First-principles data

We ran ωB97X-D3(BJ) on gaseous La(NH2)(NMe2)2⁻ (doublet, anion of: amidobis(dimethylamido)lanthanum) and found that its shortest distance from the central lanthanum atom to a ligand nitrogen atom is 2.340 angstrom, its longest centre–ligand distance r_max(La–N) is 2.355 angstrom, its smallest N–La–N valence angle is 107 deg and its ∠(N–La–N)_max is 112 deg.